r2SCAN meta-GGA predicts that an O atom (bonded to 1 In and 2 Ga; 2.85 Å from the defect) at interstitial H (charge -1; as H on metal; nearest metals Ga at 1.6 Å, Zn at 2.4 Å, Zn at 2.4 Å, Zn at 2.8 Å and In at 3.0 Å) in amorphous InGaZnO4 of low density (5.24 g/cm³) (remark: such values missed their lab check; a learned potential made the glass; usually not the lowest form at this charge) has a quadrupole coupling C_Q of ¹⁷O of 4.27 MHz and a field-gradient asymmetry η of 0.27.
transition-state theory on rev-vdW-DF2//r²SCAN+rVV10 gives the reaction HfCp(NMe2)3 → C11H22HfN3* + H* (by C-H scission; HfCp(NMe2)3 = (cyclopentadienyl)tris(dimethylamido)hafnium) at a full inhibitor layer of HCOOH (bound by HCOOH → CHO2* + ½ H2; 7.6 per nm²) on bare Ru(0001) (1.57 nm² cell, gas at 10 Pa) (remark: not checked against measurements; a product has no bond to the surface, and might desorb; an unconfirmed saddle; the inhibitors move aside, over an unknown barrier; with estimated vibrations) a log10 of the reverse rate constant in s⁻¹ (250 °C) of 12.8.
r²SCAN+rVV10 gives wz-ZnO with Mg on 25% of all cation sites, ordered into alternate cation layers along c (Zn36Mg12O48 supercell, zero stress) (remark: this method missed its lab check) an optical permittivity perpendicular to c of 3.83 and an optical permittivity along c of 3.87.
scalar-relativistic CCSD(T) gives a single gas-phase pair of neutral P and Kr atoms (energies in the center-of-mass system, collision at zero impact parameter, lowest state found) (remark: not checked against measurements) a distance of closest approach (at 1000 eV) of 0.518 Å and a distance of closest approach (at 3000 eV) of 0.3397 Å.
RPBE//rev-vdW-DF2 predicts that SiH3N(CH3)2(a) → N(CH3)2(a) + SiH3(a) at the Si-terminated NbSi2(10-12) surface (remark: not checked against measurements) has a reaction energy (each species adsorbed separately) of -0.23 eV.
r²SCAN+rVV10 predicts that an unsupported 6-cation-layer (001) slab cleaved from ferroelectric o-HfO2 (Pca21) (polar c axis, 2 HCl adsorbed on each surface per 26 Å² cell, surfaces labeled by the as-cut polarization) (remark: not checked against measurements) has an energy of the crystal that it was cut from relative to the bulk monoclinic (P21/c) phase of 44.8 meV per cation.
LAK predicts that ZrP2 (Pnma) (at the r2SCAN equilibrium geometry, lattice constants ordered b < a < c) has a mean Fermi velocity of 5.34 ×10⁵ m/s.
r²SCAN+rVV10 gives Ca-Ta co-doped wurtzite GaN with 8.33% Ca and 4.17% Ta on the cation sites (stress-free, single Ga42Ca4Ta2N48 special quasirandom structure, lowest-barrier path found without constraints for polarization reversal in 48 formula units) (remark: not checked against measurements) a switching barrier of 96.1 meV per formula unit.